Calculations on the (111) cubic Ti₃Sn surface (space group Pm-3n) with r2SCAN meta-GGA yield a surface energy σ of 1.84 J/m².

Calculations on monoclinic InSbS₃ (space group P2₁/m) with HSE06 hybrid DFT yield a computed smallest direct gap of 1.90 eV.

With r2SCAN meta-GGA, we obtain for hexagonal CaRh₆As₄ (space group P-6m2) a computed bandgap energy of 0.00 eV.

With r²SCAN, of the electrons alone, at long wavelengths, we obtain for tetragonal Y₂Ge₂O₇ a birefringence magnitude of 0.013 and a refractive index of 1.870. Experimentally, Y2Ge2O7 (P41212) has a refractive index of 1.84.

Calculations on the (041) orthorhombic HfTe₅ surface (space group Cmcm) with r²SCAN+D4 yield a surface energy σ of 0.19 J/m².

Calculations on rhombohedral HgGe₂Sb₂ (space group R-3m) with r²SCAN+rVV10 yield an enthalpy of formation of 0.16 eV per atom.

With r2SCAN meta-GGA, we obtain for rhombohedral Mg₃TeO₆ (space group R-3) a maximum phonon frequency ω_max at the Gamma point (no NAC) of 778 cm-1, a Raman shift of the strongest line from 120 to 400 cm⁻¹ of 250 cm-1, a differential Raman cross-section per unit volume of the most intense peak between 120 and 400 cm⁻¹ of 9.9 10⁻⁹ per cm and steradian, a fraction of the full spectrum's integrated Raman intensity due to the strongest line from 120 to 400 cm⁻¹ of 3 % and a total Raman efficiency S_tot in the 120–400 cm⁻¹ window without LO lines of 25.6 10⁻⁹ per cm and steradian.

Calculations on rhombohedral Ba₃(AsO₄)₂ (space group R-3m) with HSE06 hybrid DFT yield a computed bandgap energy of 6.33 eV.